First-principles data

Task: estimate the PBE+D4 result for cubic CdS (F-43m) (+2.4% uniaxial strain along [111]).
Answer: E_strain 2.941 meV/atom and applied uniaxial stress (σ > 0 for tension) 1.582 GPa

Q: What does PET-OMAD-S+D3(BJ) (machine-learned potential) give for tetragonal GeO4Sn (I-4m2) (-3% biaxial strain in the (100) plane)?
A: The E_strain is 23.57 meV/atom and the half-trace of the in-plane stress tensor (compression negative) is -11.25 GPa.

Task: estimate the DFT-PBEsol result for hexagonal Li3P (P63/mmc) (+2% biaxial strain in the (0001) plane, other dimensions held).
Answer: E_strain 3.681 meV/atom and half-trace of the in-plane stress tensor (compression negative) 2.278 GPa

Task: estimate the DFT-r2SCAN result for α-Mg3Sb2 (+3% biaxial strain in the (0001) plane, other dimensions held).
Answer: E_strain 16.61 meV/atom and half-trace of the in-plane stress tensor (compression negative) 3.183 GPa

Task: estimate the SCAN result for zinc-blende OZn (-4.5% uniaxial strain along [111]).
Answer: E_strain 13.49 meV/atom and applied uniaxial stress (σ > 0 for tension) -7.361 GPa

Task: estimate the DFT-PBEsol result for trigonal GaHSnSr (P3m1) (+1.6% biaxial strain in the (0001) plane, other dimensions held).
Answer: E_strain 4.594 meV/atom

Task: estimate the GFN1-xTB (tight binding) result for wurtzite BP (-1.2% biaxial strain in the (11-20) plane).
Answer: E_strain 4.545 meV/atom and half-trace of the in-plane stress tensor (compression negative) -5.161 GPa

Task: estimate the non-SCC DFTB (tight binding) result for stishovite (O2Si) (P42/mnm) (-1% uniaxial strain along [110]).
Answer: E_strain 1.533 meV/atom and applied uniaxial stress (σ > 0 for tension) -6.652 GPa

Task: estimate the PET-OMat-S (machine-learned potential) result for rhombohedral MgO2Zn (R3m) (+0.75% uniaxial strain along [11-20]).
Answer: E_strain 0.274 meV/atom and applied uniaxial stress (σ > 0 for tension) 0.950 GPa

Q: What does GFN1-xTB (tight binding) give for CuAu-ordered InGaP2 (P-4m2) (-1% biaxial strain in the (001) plane)?
A: The E_strain is 1.476 meV/atom and the half-trace of the in-plane stress tensor (compression negative) is -0.992 GPa.

Task: estimate the PET-MAD-S 1.6+D3(BJ) (machine-learned potential) result for wurtzite AlN (P63mc) (-2% biaxial strain in the (0001) plane).
Answer: E_strain 12.33 meV/atom and half-trace of the in-plane stress tensor (compression negative) -9.966 GPa

Task: estimate the PET-MAD-S 1.6 (machine-learned potential) result for B3 BeS (+2.4% uniaxial strain along [111], other dimensions held).
Answer: E_strain 5.343 meV/atom and applied uniaxial stress (σ > 0 for tension) 4.801 GPa